Simulation summary

- gaseous TaI2⁺, triplet, cation of: tantalum diiodide: ωB97X-D3(BJ) zero-point energy 0.035 eV
- gaseous IrCp(CO)(NMe3)⁺, doublet, cation of: carbonyl(cyclopentadienyl)(trimethylamine)iridium: ωB97X-D3(BJ) zero-point energy 5.966 eV
- gaseous GeF(OH)3⁺, doublet, cation of: fluorotrihydroxygermane: ωB97X-D3(BJ) zero-point energy 1.182 eV, lowest harmonic vibrational wavenumber 148 1/cm, highest harmonic vibrational frequency 3818 1/cm
- gaseous Zr(MeCp)2Me(OMe)⁻, doublet, anion of: methoxo(methyl)bis(methylcyclopentadienyl)zirconium: ωB97X-D3(BJ) (remark: the ion is at best metastable) zero-point energy 8.140 eV